Q: What does DD-PBE0 on HSE06 geometries give for the H<sub>i</sub>-Pt<sub>Si</sub> complex in elemental silicon (Si) (charge 0, spin 1/2, about Cs symmetry, nucleus: Si with 4 Si at 2.35 to 2.36 Å, 3.95 Å from the atom with the most spin, mean of 2 alike) (remark: the isotropic part lacks core polarization)?
A: The ²⁹Si isotropic hyperfine coupling constant is -14.7 MHz and the anisotropic part b of the silicon-29 hyperfine interaction (where A∥ = a + 2b) is -2.99 MHz.

Task: estimate the DFT (r2SCAN) result for amorphous Ti60Ni40 (remark: not checked against measurements; a learned potential made the glass).
Answer: density 6.07 g/cm³ and rough bulk modulus 150 GPa

Task: estimate the r2SCAN-D4//ωB97X-D3(BJ) result for the gas-phase dissociative electron attachment e⁻ + CuCp(C2Me2) → Cu(C2Me2) + Cp⁻ (C2Me2: 2-butyne) (remark: not checked against measurements).
Answer: thermochemical threshold at 0 K 1.94 eV

Task: estimate the B2GP-PLYP-D3(BJ)//ωB97X-D3(BJ) result for the gas-phase dissociative electron attachment e⁻ + AlCl(OSiH3) → AlCl⁻ + SiH3O (remark: not checked against measurements).
Answer: thermochemical threshold at 0 K 3.71 eV